[PET-OMAD-S (machine-learned potential)] Si2CGe (space group P3m1), +3% biaxial strain in the (0001) plane: volume = 15.5 Å³ per atom
[GGA-PBEsol] monoclinic NbWHf2O8 (space group Cm): volume = 12.8 Å³ per atom
[GGA-PBE] trigonal Ga2AlBi3 (space group P-3m1): volume = 26.8 Å³ per atom
[GFN1-xTB (tight binding)] trigonal Ga3PAs2 (space group P3m1), P3m1 ordered phase, 17% dissimilar pairs: volume = 23.5 Å³ per atom